ordered Mg0.5Cd0.5Se (P63mc), Se-site Br (next to 1 Cd and 3 Mg), 25% Br doping / PBE / a-axis length: 4.495 Å / unit cell dimension c: 14.48 Å / mean distance between the dopant and its 4 nearest neighbours: 2.995 Å / per-atom volume change ΔV/V0: 11.75 %
YIn2N3 (Immm) / PBEsol / a-axis length: 3.341 Å / lattice parameter b: 4.790 Å / unit cell dimension c: 9.819 Å / density ρ: 7.620 g/cm3 / mean nearest-neighbor separation: 2.319 Å / shortest interatomic distance: 2.300 Å
HfSeTe (P-6m2), Hf-site Sb (next to 6 Se), biaxial ε∥ = -0.5% on (0001), 12.5% Sb / rev-vdW-DF2 / a-axis length: 3.724 Å / unit cell dimension c: 13.49 Å / mean distance between the dopant and its 6 nearest neighbours: 2.856 Å / per-atom volume change ΔV/V0: -0.451 %
WSSe (Pm) / r2SCAN+D3(BJ) / a-axis length: 5.595 Å / lattice parameter b: 3.233 Å / unit cell dimension c: 12.78 Å
TaMoSSe3 (P3m1), As substituting for S, 1 in 4 / r2SCAN+D3(BJ) / a-axis length: 3.355 Å / unit cell dimension c: 12.81 Å / mean distance between the dopant and its 3 nearest neighbours: 2.552 Å / per-atom volume change ΔV/V0: 0.822 %
GaBNP (R3m) / PBE / a-axis length: 3.224 Å / unit cell dimension c: 16.05 Å / density ρ: 4.330 g/cm3 / mean nearest-neighbor separation: 1.780 Å / shortest interatomic distance: 1.569 Å
ordered Al0.5Ga0.5N (P3m1) / PBEsol / a-axis length: 3.146 Å / unit cell dimension c: 5.096 Å / density ρ: 4.741 g/cm3 / mean nearest-neighbor separation: 1.909 Å / shortest interatomic distance: 1.898 Å
BiSb3S3Te3 (Cm), Sb-site Pb (site 3 of 3), 1 out of 9 / PBE+D3(BJ) / a-axis length: 7.098 Å / lattice parameter b: 4.118 Å / unit cell dimension c: 19.31 Å / mean distance between the dopant and its 3 nearest neighbours: 2.945 Å / per-atom volume change ΔV/V0: 0.404 %